(1-ethyl-1,4-cyclohexadiene)(ethylbenzene)ruthenium adsorbed on a full inhibitor layer of trimethoxy(propyl)silane (bound by Si(nPr)(OMe)3 + H* → SiC5H13O2* + CH4O; 2.8 per nm²) on non-crystalline SiO2 with 4.1 surface OH groups per square nanometer (cell footprint 1.45 nm²) was studied in transition-state theory on r2SCAN+rVV10 (remark: not checked against measurements; one patch of a glass that a learned potential made; the slab has a lower form; with estimated vibrations), where its log10 k_des (k_des in s⁻¹) for desorption of the intact molecule at 150 °C equals 11.9.